Compound, Symmetry, Case, Method, θD from the mean sound velocity [K]
ordered Al0.5Ga0.5P, "P-4m2, #115", "(1,1) superlattice", WC, 469.4